First-principles data

(001)-oriented orthorhombic SnNi2As surface (Pmmn), 19.5 Å slab | mBEEF (remark: doubtful: it includes the strain energy of another functional's geometry) | surface energy σ: 1.11 J/m^2
(10-11)-oriented rhombohedral CuNi surface (R-3m), 6.4 Å slab | MEAM (force field) | surface energy σ: 1.52 J/m^2
(010)-oriented monoclinic AlGaS2Se surface (Cm), 11.2 Å slab | r2SCAN meta-GGA | surface energy σ: 0.41 J/m^2
(110)-oriented orthorhombic NbTiSi4 surface (F222), 8.3 Å slab | rev-vdW-DF2 (remark: doubtful: it includes the strain energy of another functional's geometry) | surface energy σ: 2.64 J/m^2